Formula, Symmetry, Theory, Energy separation ΔE to the next valence band [eV]
TaP2NCl12, C2/c, r2SCAN+rVV10, 0.00
CsRbCdSn, P21/m, r2SCAN meta-GGA, 0.29
Cs1 F1 Hf1 Se2, #11, r2SCAN+rVV10, 0.08
H1 La1 O1, #129, r2SCAN meta-GGA, 0.35
Rb2SiH2F4, C2/m, r2SCAN meta-GGA, 0.42
O15 S2 Sb6, #37, r2SCAN meta-GGA, 0.00
Ba4 Na1 O1 P3, #140, r2SCAN+rVV10, 0.04
C₂₄H₁₂Br₂F₈N₆O₂, #2, r2SCAN+rVV10, 0.00
Cu3 Er2 Rb1 S5, #63, r2SCAN meta-GGA, 0.00
F1 Ga1 O1, #92, r2SCAN meta-GGA, 0.04
Ga2Se2S, I41md, r2SCAN+rVV10, 0.00
C₁₀H₈Br₂CdI₂N₂, #14, r2SCAN+rVV10, 0.00
Ge1 O5 Sr3, #140, r2SCAN meta-GGA, 0.00
Al1 Cl6 Rb3, #14, r2SCAN+rVV10, 0.00
Fr1 O8 Se2 Sm1, #147, r2SCAN meta-GGA, 0.00
SrZnAsH, P3m1, r2SCAN meta-GGA, 0.12
Cl2 Li1, #2, r2SCAN+rVV10, 0.15
C₄H₁₆B₂N₂, #2, r2SCAN+rVV10, 1.12
Cs2TlYBr6, P21/c, r2SCAN+rVV10, 0.00
Ba2Zn2As2O, P63/mmc, r2SCAN meta-GGA, 0.00
Cs1 Nd1 O12 P4, #14, r2SCAN meta-GGA, 0.00
tetragonal KSbF₆, #132, r2SCAN meta-GGA, 0.00
Rb₂S₂O₃·H₂O, #12, r2SCAN meta-GGA, 0.38
Ba(IO3)2·H2O, C2/c, r2SCAN meta-GGA, 0.00